DFT results

crystal	space group	system	method	remark	result
Ta2N	P-31m	Br substituting for N (site 1 of 2), 1 in 9	DFT-HSE06	-	energy of substitution 9.42 eV
rhombohedral TiNi₃Si₈	R3̄m	-	DFT (LDA)	doubtful: it includes the strain energy of another functional's geometry	formation energy per atom -0.42 eV/atom
AgCu4AuSn2	Amm2	Zn substituting for Ag, 1 in 4	DFT-r2SCAN	-	DOS near E_F (about ±0.4 eV) 0.249 states/eV per atom
Y2AuP2O	C2/m	(110) surface, 7.7 Å film	DFT-r2SCAN	-	γ_surf 1.21 J m-2
triclinic SnGe₄Si	P1	neutral V_Sn (next to 4 Ge), 24-atom simulation cell, with respect to the elemental phases	DFT (LDA)	doubtful: it includes the strain energy of another functional's geometry	defect formation energy 2.56 eV
orthorhombic In₂Ga₃AlAs₆	Pmm2	neutral In_Ga (site 2 of 2), 48-atom simulation cell, with respect to the elemental phases	PET-MAD-S 1.6 (machine-learned potential)	-	defect formation energy 0.17 eV
YPtSi	Pnma	Hf substituting for Y, 1 in 8	DFT-HSE06	-	DOS near E_F (about ±0.4 eV) 0.295 states/eV per atom
monoclinic ordered W₀.₂₅Mo₀.₇₅Se₀.₅Te₁.₅	Cm	neutral W_Mo (site 2 of 3), 24-atom simulation cell, with respect to the elemental phases	LAK	doubtful: it includes the strain energy of another functional's geometry	defect formation energy 0.60 eV